## stannite SnZnAg2S4, +0.5% isotropic strain within the (001) plane
BEEF-vdW results
elastic strain energy: 0.164 meV/atom
mean in-plane stress σ_∥ (positive = tensile): 0.262 GPa

## zinc blende MgTe, +1% uniaxial strain parallel to [110]
r2SCAN meta-GGA results
elastic strain energy: 0.395 meV/atom
uniaxial normal stress (compression negative): 0.378 GPa

## La2SrS2F4 (I4/mmm, no. 139), -0.5% isotropic strain within the (001) plane
r²SCAN+rVV10 results
elastic strain energy: 0.440 meV/atom
mean in-plane stress σ_∥ (positive = tensile): -0.796 GPa

## GaAl2B2N5 (R3m), -2.25% biaxial strain in the (0001) plane
r2SCAN meta-GGA results
elastic strain energy: 16.73 meV/atom
mean in-plane stress σ_∥ (positive = tensile): -13.55 GPa

## SrCu2O2 (I41/amd), +0.8% uniaxial strain along [110]
DFT-LDA results
elastic strain energy: 0.175 meV/atom
uniaxial normal stress (compression negative): 0.518 GPa

## In3N2P (P3m1, no. 156), +1% uniaxial strain parallel to [11-20]
SevenNet-0 (machine-learned potential) results
elastic strain energy: 0.470 meV/atom
uniaxial normal stress (compression negative): 0.798 GPa

## Mg2SO (Cmmm), +5.4% shear strain between [010] and [100]
r²SCAN+D3(BJ)-ATM results
elastic strain energy: 2.224 meV/atom
tangential stress: 0.781 GPa

## CdFr2H4 (I4/mmm, no. 139), +1.8% shear deformation between [001] and [110]
r2SCAN meta-GGA results
elastic strain energy: 0.114 meV/atom
tangential stress: 0.106 GPa

## Al3Pd2Y (P6/mmm, no. 191), -1.5% isotropic strain within the (10-10) plane
PET-OMat-S (machine-learned potential) results
elastic strain energy: 5.637 meV/atom
mean in-plane stress σ_∥ (positive = tensile): -3.456 GPa

## Al2NP (R3m), -2.4% biaxial strain in the (0001) plane
r²SCAN+rVV10 results
elastic strain energy: 14.83 meV/atom
mean in-plane stress σ_∥ (positive = tensile): -6.372 GPa

## Au2Cs3I (Immm, no. 71), -2% uniaxial strain parallel to [001]
r²SCAN+SOC results
elastic strain energy: 0.457 meV/atom
uniaxial normal stress (compression negative): -0.140 GPa

## CuPd2Fe (P4/mmm, no. 123), +0.75% uniaxial strain parallel to [001]
EAM (force field) results
elastic strain energy: 0.128 meV/atom
uniaxial normal stress (compression negative): 0.426 GPa